| compound | symmetry | method | result |
|---|---|---|---|
| Cu2BeSiSe4 | I-42m, no. 121 | DFT-r2SCAN | formation energy -0.48 eV per atom |
| Ga7Si2P7 | Pmm2, no. 25 | G0W0 with spin-orbit coupling | theoretical bandgap 2.02 eV |
| SrSn2P2 | R-3m | DFT-HSE06 | volume 26.1 Å^3/atom |
| ThPd5 | P-62m, no. 189 | DFT-r2SCAN | net spin moment 0.00 μB/atom |
| BaGaSi | P-6m2, no. 187 | r2SCAN+rVV10, from the Fermi surface | average plasma frequency ωp 3.52 eV |
| Cd3Ti4S8Cl6 | P-3, no. 147 | DFT-HSE06 | theoretical direct gap Eg^dir 0.69 eV |
| LaBi2O4Br | P4/mmm | a symmetry test for piezoelectricity | maximum shear-mode piezoelectric charge coefficient 0.0 pC/N |
| HoCuS2 | Pnma, no. 62 | r2SCAN, of the electrons alone, at long wavelengths | n 2.677; birefringence 0.177 |
| KNa2Au3P2 | R-3m | optB86b-vdW | mass density 6.61 g/cm3; ΔE vs. competing phases -3 meV/atom |
| Yb2P | R-3m, no. 166 | DFT-r2SCAN | volume 29.8 Å^3/atom |
| MgBe2Cl6 | C2/c, no. 15 | r2SCAN+rVV10 | mass density 2.32 g/cm3; E_coh 3.75 eV per atom |
| Sc2RuIr | Fm-3m, no. 225 | DFT-r2SCAN | net spin moment 0.00 μB/atom |